DFT results

PBE0-D3(BJ)/SMD//B3LYP-D4 predicts that the aqueous reaction NH2OH + SiH(OH)(SiH3)2 → SiH(OH)(ONH2)(SiH3) + SiH4 (undissociated molecules at 1 mol/L in pure water, no explicit solvent) (remark: checked against only a few measurements) has a free energy of reaction ΔG_r (T = 25 °C) of -77.9 kJ/mol.
r2SCAN+rVV10 gives the reaction S-S + HBr → S-Br + H-S of one molecule with one S-S bond in a-GeS₂ (at one 2.05 Å bond picked for a low transition state, with the attacked S bonded to 1 S and 1 Ge, and the leaving S to 1 S and 1 Ge at an angle of 101° to the bond, at the transition state) (remark: a learned potential made the glass; other bonds change too; the highest of 2 saddles) a net charge on the attacked S by Bader partitioning of -0.11 e, a q_Bader(leaving S) of -0.66 e, a Bader charge on the Br atom of the molecule of -0.11 e and a net atomic charge of the transferred H from Bader analysis of 0.20 e.